Pt₂Te₃ (No. 166), r2SCAN structure
functional: r²SCAN + Boltzmann transport with a constant mean free path
remark: this method missed its lab check; without dispersion, so weakly bound layers or chains may lie too far apart; so anisotropic that a polycrystal's value can lie far from the mean
Hall carrier concentration n_H at 295 K (from the magnitude of the mean R_H): 0.986 ×10²² cm⁻³
Hall-effect mobility at 295 K per nm of carrier mean free path: 2.08 cm2/V·s

the second transition state in the aqueous oxidation of the Si-Si bond of SiH2(OH)-SiH2PH2 (a cluster model of phosphorus-doped silicon) by HO2⁻, 3 further explicit waters, etchant at 1 mol/L, multistep oxidation; at this point: Si-O forms, Si-Si breaks, O-O breaks and H transfer
functional: ωB97M-V/SMD//B3LYP-D4
WBI of the Si–Si bond to the leaving group: 0.67
intrinsic atomic orbital partial charge on the central silicon atom: 1.03 e
IAO atomic charge on the departing Si atom: 0.26 e

H interstitial in an amorphous Ga-Zn mixed oxide (Ga:Zn = 1:1 by moles of metal), 162-atom sample no. 6
functional: HSE06 (relaxed in HSE06) + transition-state theory with r²SCAN prefactors
remark: a learned potential made the glass; the activation energy is too high, to judge by measurements
log10 diffusion coefficient (cm²/s) of the defect with charge +1 at T = 100 °C: -17.9
log10 diffusion coefficient (cm²/s) of the defect with charge +1 at T = 200 °C: -14.5
log10 diffusion coefficient (cm²/s) of the defect with charge +1 at T = 300 °C: -12.3
log10 diffusion coefficient (cm²/s) of the defect with charge +1 at T = 400 °C: -10.8

monoclinic HfO2 (P21/c), Al on Hf's site next to N on O's site, charge -1, spin 1/2, on the O site with 3 Hf at a mean 2.08 Å, about C1 symmetry, nucleus: Hf with 6 O at 2.03 to 2.28 Å and 1 N at 2.17 Å, 2.17 Å from the atom with the most spin
functional: DD-PBE0 on HSE06 geometries
remark: this charge is never the stable one
Voronoi spin population of the atom: 0.002 electrons

Gd,Ge-codoped m-Hf₀.₅Zr₀.₅O₂ (P21/c), 6.25% Gd and 3.12% Ge per cation site, compensating V_O on 1.56% of O sites, stress-free, one quasi-random Zr15Hf14Gd2GeO63 cell
functional: HSE06 on r²SCAN+rVV10 geometries
remark: not checked against measurements; 4f levels left out
calculated E_gap (counting any defect levels): 5.3 eV

gaseous Zn(OMe)2, name: dimethoxozinc
functional: binary-encounter-Bethe (BEB) theory on Hartree-Fock orbitals with an ωB97M-V threshold
remark: not checked against measurements
electron-impact total ionization cross section (TICS) at 70 eV: 11.3 Å²
electron-impact total ionization cross section (TICS) at 100 eV: 11.5 Å²
electron-impact total ionization cross section (TICS) at 200 eV: 9.84 Å²
electron-impact total ionization cross section (TICS) at 500 eV: 6.27 Å²
electron-impact total ionization cross section (TICS) at 1000 eV: 3.97 Å²

pristine (100) facet of Cu, ordered monolayer of the carboxylic acid C12H24O2 (R-COOH → RCOO* + ½ H2, R = undecyl)
functional: r²SCAN+rVV10 on rev-vdW-DF2 geometries
remark: not checked against measurements; a small difference, which magnifies errors
reaction energy ΔE_r per molecule inserted into the monolayer (from 3.94 to 4.51 molecules/nm², negative if downhill): -1.7 eV
reaction energy ΔE_r per molecule inserted into the monolayer (from 4.51 to 5.26 molecules/nm², negative if downhill): -2.3 eV

B₂Ti (No. 191), dissolved Ru, rich limits set by the pure elements or spontaneous vacancies, ignoring other compounds
functional: r²SCAN
remark: this method missed its lab check; may not be converged with the cell's size; this route is in doubt
equilibrium activation energy for diffusion by the Ti vacancy mechanism, relative to its most stable site (Ti-rich limit): 10.16 eV
activation energy for Ti-vacancy-mediated diffusion at equilibrium under B-rich conditions, referenced to the most stable site: 6.79 eV

Cu on W's site in amorphous Ru46W28N26, mean over sites
functional: r²SCAN
remark: a learned potential made the glass
Bader charge of Cu: 0.33 e
Bader volume of Cu: 11.1 Å³
atomic magnetic moment of Cu: 0.0 Bohr magnetons
nearest-neighbor distance of Cu: 2.02 angstrom

amorphous oxide of In and Zn in the atomic ratio 1:3, O atom (bonded to 3 Zn at 1.89 to 1.92 Å), defect-free, quenched sample 1
functional: r²SCAN
remark: such values missed their lab check; a learned potential made the glass
¹⁷O quadrupolar coupling constant C_Q: 3.86 MHz
asymmetry η_Q of the quadrupole coupling tensor: 0.67

α-cristobalite SiO₂(101) slab with 4.9 single Si–OH groups per square nanometer of surface, reaction O-H* + SiHCl3 → O-SiCl3* + H2 (first ligand exchange), 1.63 nm² cell
functional: HSE06-D3(BJ)//r²SCAN+rVV10
remark: not checked against measurements
reactant E_ad (negative for exothermic adsorption): -0.54 eV
reaction energy with reactants and products at infinite separation: -1.25 eV
energy of reaction with all products still adsorbed, relative to the isolated reactants: -1.32 eV
energy of desorption of the volatile reaction product: 0.07 eV

clean (110) surface of tungsten, reaction Hf(NO3)4 → HfN4O12* (with its ring open) at a full inhibitor layer of acetic acid (bound by AcOH → C2H3O2* + ½ H2; 7.4 per nm²), less one molecule per cell,, 1.48 nm² cell
functional: r²SCAN+rVV10
remark: an unconfirmed saddle; the inhibitors move aside, over an unknown barrier
Bader charge of the reacting N atom at the transition state: 0.54 e
Bader charge of the reacting O atom at the transition state: -0.71 e